Calculated properties

crystal, symmetry, system, method, result
MgGeO3, C2/m, "(100) surface, 10.7 Å film", DFT (PBEsol), mean nearest-neighbour (NN) spacing 1.866 Å; film thickness (nucleus to nucleus) 9.469 Å; minimum nearest-neighbour distance 1.744 Å
VTl2CS, P-6m2, "(11-20) slab, t_film = 3.5 Å", DFT (PBEsol), mean nearest-neighbour (NN) spacing 2.281 Å; film thickness (nucleus to nucleus) 2.075 Å; minimum nearest-neighbour distance 1.804 Å
MoW3, Immm, "(010) slab, t_film = 4.5 Å", DFT (PBEsol), mean nearest-neighbour (NN) spacing 2.581 Å; film thickness (nucleus to nucleus) 2.083 Å; minimum nearest-neighbour distance 2.579 Å
Ag2Sc, I4/mmm, "(001) slab, t_film = 17.9 Å", DFT (PBE), mean nearest-neighbour (NN) spacing 2.932 Å; film thickness (nucleus to nucleus) 16.56 Å; minimum nearest-neighbour distance 2.923 Å
InTe, -, "(001) film, about 9 Å thick, with Cd for the outermost In", DFT (PBE), mean nearest-neighbour (NN) spacing 3.044 Å; thickness excluding van der Waals radii 6.245 Å; nearest-neighbour separation between a substitutional atom and the host film 2.965 Å
Ru2N, R-3m, "(11-20) slab, t_film = 5.4 Å", DFT (PBEsol), mean nearest-neighbour (NN) spacing 1.868 Å; film thickness (nucleus to nucleus) 6.048 Å; minimum nearest-neighbour distance 1.810 Å
Ni2PtFe, Imma, "(110) slab, t_film = 8.5 Å", DFT (PBEsol), mean nearest-neighbour (NN) spacing 2.484 Å; film thickness (nucleus to nucleus) 6.430 Å; minimum nearest-neighbour distance 2.424 Å
manganese aluminum germanide (MnAlGe), -, "slab cut parallel to the (001) plane, t ≈ 12 Å, outermost Al atoms replaced with Ga", DFT (PBEsol), mean nearest-neighbour (NN) spacing 2.568 Å; thickness excluding van der Waals radii 9.606 Å; nearest-neighbour separation between a substitutional atom and the host film 2.610 Å